First-principles data

amorphous HfO2 with 6.7 OH per nm², then modified (OH replaced by F: 0.8 per nm²), recoil ejection of HfF from the surface, 15.4 eV center-of-mass recoil of HfF along the outward normal, with its Hf atom 1.67 Å below the highest atom and 6 Hf-O bonds to the substrate, cell area 1.19 nm², T = 0 K, one trajectory
functional: r2SCAN molecular dynamics
remark: may be off, as the trajectory didn't conserve energy well; the fragment may still share charge with the slab where its flight was stopped; a learned potential made the glass
kinetic energy of the HfF centre-of-mass motion normal to the surface after 137.63 fs: 2.62 eV
kinetic energy of the HfF centre-of-mass motion normal to the surface after 170.62 fs: 2.36 eV
kinetic energy of the HfF centre-of-mass motion normal to the surface after 200.13 fs: 3.61 eV
kinetic energy of the HfF centre-of-mass motion normal to the surface after 228.26 fs: 2.93 eV
kinetic energy of the HfF centre-of-mass motion normal to the surface after 258.12 fs: 2.62 eV